Simulation summary

Within r2SCAN+rVV10 on rescaled rev-vdW-DF2 geometries, Sc_Ti in TiSi(210) (Si/Ti-terminated, site depth 0.4 Å) (axes labelled so that b < c < a) (remark: the same calculation in rev-vdW-DF2 missed its lab check on pure metals) is found to have an energy to replace one titanium atom with scandium using the elemental solids as reservoirs of -0.28 eV and an impurity segregation energy, E(this site) − E(same site type 5.1 Å deep) of -0.54 eV. Within BEEF-vdW on rescaled rev-vdW-DF2 geometries, Ti(0001) with one top-layer Ti atom replaced by Rh (remark: the same calculation in rev-vdW-DF2 missed its lab check on pure metals; magnetic, but relaxed without spin) is found to have an energy to replace one titanium atom with rhodium using the elemental solids as reservoirs of -1.53 eV and an impurity segregation energy, E(this site) − E(same site type 4.5 Å deep) of -0.52 eV.